Task: estimate the r2SCAN+rVV10 result for antifluorite beryllium carbide.
Answer: density 2.48 g/cm³, energy above competing phases -297 meV/atom and cohesive energy 5.46 eV/atom
As measured, it has a density of 2.43 g/cm³ (antifluorite) and a cohesive energy of 5.12 eV per atom (cubic, atomization energy from thermochemical data at 298 K).